First-principles data

We ran PBE on a neutral S vacancy (6-fold site) in V3S4 (P63/m) (28-atom cell, S-rich) and found that its formation energy is 2.4 eV.

When a neutral sulfur-site vacancy (site 1 of 6) in magnesium zinc sulfide (MgZn5S6) (Cm, monoclinic) (36-atom supercell, referenced to the pure elements) is calculated with PBE, the formation energy is 3.7 eV.